Computed values

Q: What does DD-PBE0 on HSE06 geometries give for a K-on-Al substitution (KAl) in AlN (charge -1, spin 1/2, about Cs symmetry, nucleus: Al with 4 N at 1.88 to 1.91 Å, 3.19 Å from the atom with the most spin)?
A: The ²⁷Al CQ is 2.53 MHz and the Voronoi spin population of the atom is -0.001 electrons.

Q: What does r2SCAN on HSE06 geometries give for a complex of a F-on-O substitution and a Hf-on-Al substitution (FO–HfAl) in alpha-Al2O3 (space group No. 167) (charge -1, spin 1/2, about C1 symmetry, nucleus: Al with 5 O at 1.89 to 2.05 Å, 3.05 Å from the atom with the most spin)?
A: The ²⁷Al CQ is -9.74 MHz and the Voronoi spin population of the atom is -0.015 electrons.